compound	system	method	remark	result
Si(100)-(2×1):H with one H per dimer atom	etch step (*Si)2(*SiH)Si(NH2) + HF(g) → (*Si)2SiF(NH2) + *SiH2 (HF breaking the Si-Si dimer bond), 1.18 nm² supercell	HSE06-D3(BJ)//r²SCAN+rVV10 with a ωB97M-V cluster correction	not checked against measurements	E_ads = E(surface + reactant) − E(surface) − E(reactant) -0.49 eV; reaction energy ΔEr (product relative to isolated reactants) -1.61 eV
α-cristobalite SiO2(101) surface with a single-silanol density of 4.9 nm⁻²	reaction O-AlMe(OiPr)* + H → O-AlMe* + iPrOH (ligand's removal by a hydrogen atom; following O-H* + AlMe2(OiPr) → O-AlMe(OiPr)* + CH4; the grafted Al is bonded to one O and one OH of the surface), surface cell area 1.63 nm²	RPBE//r²SCAN+rVV10	not checked against measurements	adsorption energy before reaction, E(adsorbed) − E(separated) 0.09 eV; reaction energy with both reactants and products at infinite separation 0.20 eV; E_rxn with the gaseous product still adsorbed, relative to the separated reactants 0.23 eV; E_des (product) -0.03 eV